Calculated properties

| Crystal | Space group | System | observed | Theory | Remark | Result |
|---|---|---|---|---|---|---|
| ZrTiO4 | C2/m | +2.4% uniaxial strain along [010] | - | PBE | doubtful | hole effective mass (harmonic mean over directions) 2.768 m0 |
| SrBi2SnO6 | R32, #155 | - | - | PBE | - | theoretical E_g^dir 0.685 eV |
| LiAg3O2 | R-3m, #166 | - | - | PBE | without LO-TO splitting | highest-frequency Γ mode without LO–TO splitting 749 cm^-1 |
| ordered Ge1.5Si1.5N4 | P-6, #174 | -2.25% (0001) biaxial strain | - | PET-OMAD-S (machine-learned potential) | - | mean atomic volume 11.0 Å³ per atom |
| ordered In0.75Al0.25P0.5As0.5 | Cm, #8 | +3% (100) biaxial strain | - | PBEsol | - | cell length a 13.53 angstrom; lattice parameter b 4.271 angstrom; c-axis lattice parameter 7.413 angstrom; density ρ 4.601 g/cc; mean nearest-neighbor separation 2.518 angstrom; shortest bond length from In to its first coordination sphere 2.562 angstrom |
| Heusler MnCo2Si | Fm-3m | - | - | PBEsol | - | incompressibility 245 GPa |
| SrTiO3 | P6_3/mmc, #194 | [1-100] axis strained by +2%, remaining dimensions unchanged | - | rigid-ion Morse (force field) | - | E_strain 3.755 meV atom⁻¹; uniaxial stress (tension positive) 4.691 GPa |
| ordered W0.25Mo0.75Se2 | P-6m2, #187 | +1.5% (0001) biaxial strain | - | GFN1-xTB (tight binding) | doubtful: it relaxed to a cell whose proportions differ from the given one's by over 8% | E_strain 4.447 meV atom⁻¹; mean in-plane stress (negative in compression) 2.354 GPa |
| TlPbI3 | Pm-3m, #221 | at 6 GPa | - | PBE | - | electron effective mass 0.08 m0 |
| MnCo | P4/mmm, #123 | -3% (110) biaxial strain | - | PBEsol | - | magnetic moment 0.40 μ_B/atom |
| rock-salt ZrC | Fm-3m | - | formation enthalpy = -197 kJ/mol (cubic) | PBE | - | formation enthalpy -0.93 eV/atom |
| YScSi2O7 | C2, #5 | C2 atomic arrangement with 100% mixed pairs | - | r2SCAN | - | cell length a 6.716 angstrom; lattice parameter b 8.678 angstrom; c-axis lattice parameter 4.684 angstrom; density ρ 3.752 g/cc; mean nearest-neighbor separation 1.724 angstrom |
| MgGeN2 | R3m, #160 | - | - | PBEsol | - | mean atomic volume 12.0 Å³ per atom |
| NbMnC | Pnc2, #30 | ε_[001] = +3.6%, uniaxial | - | SevenNet-0 (machine-learned potential) | - | E_strain 5.141 meV atom⁻¹; uniaxial stress (tension positive) 4.038 GPa |
| tetragonal rutile SnO2 | - | -1.5% (001) biaxial strain | - | rigid-ion Morse (force field) | - | lowest optical-branch frequency at the BZ center (negative for an imaginary mode) 155.0 cm^-1 |
| Ga4Te | P-42_1c, #114 | - | - | PET-OMat-S (machine-learned potential) | doubtful: it relaxed to a cell whose proportions differ from the given one's by over 8% | mean atomic volume 23.0 Å³ per atom |
| PdTe2 | P-3m1 | - | density = 8.29 g/cm³ (CdI2 type, polycrystal), a = 4.037, c = 5.126 Å (Cd(OH)2 type, 293 K, X-ray powder diffraction) | rev-vdW-DF2 | - | density ρ 8.104 g/cc; mean nearest-neighbor separation 2.726 angstrom; cell length a 4.073 angstrom; c-axis lattice parameter 5.156 angstrom; average nearest-neighbor distance at the 6-coordinate Pd site 2.726 angstrom |
| HfSSe | C2/m | - | - | optB86b-vdW | - | theoretical E_g^dir 0.654 eV |
| LiCuO2 | P3m1, #156 | shear strain of +1.8% between the [11-20] and [0001] directions | - | PBEsol | doubtful: the cell may not be fully relaxed | E_strain -0.029 meV atom⁻¹; tangential stress -0.019 GPa |
| ordered NbS1.5Se0.5 | P-6m2, #187 | P-6m2 atomic arrangement with 20% mixed pairs | - | PBE+D3(BJ) | doubtful | electronic density of states near the Fermi level (within about 0.4 eV) 0.693 states/eV per atom |
| LaMn5Al7 | C2, #5 | - | - | PBE | - | cell length a 10.22 angstrom; lattice parameter b 8.917 angstrom; c-axis lattice parameter 5.086 angstrom; lattice parameter β (conventional cell) 119.7 degrees |
| Cs2GeF6 | Fm-3m, #225 | - | - | PBEsol | - | electron effective mass 0.63 m0 |
| MnCdZn2O4 | Pm, #6 | - | - | MACE-MPA-0 (machine-learned potential) | - | incompressibility 114 GPa |
| ordered Hf0.5Ti0.5GeSi | C2, #5 | - | - | WC | - | electronic density of states near the Fermi level (within about 0.2 eV) 0.352 states/eV per atom |